DFT results

Compound & Space group & System & Method & Result \\
\hline
Sm₃SbO₃ & C2/m, No. 12 & - & r2SCAN meta-GGA & r.m.s. amplitude of vibration of oxygen parallel to the a axis at 298 K 0.089 angstrom; root mean square displacement (RMSD) of O along the crystallographic b axis at 298 K 0.079 angstrom; square root of the c-axis mean-square displacement (MSD) of O at 298 K 0.095 angstrom \\
iron thiogallate & I4̄2m, No. 121 & temp. 600 K & r2SCAN meta-GGA & median mean free path (MFP) of heat-conducting phonons 69 nm; κ-weighted median phonon speed 2.7 km s⁻¹; median relaxation time τ of the heat carriers 22 ps \\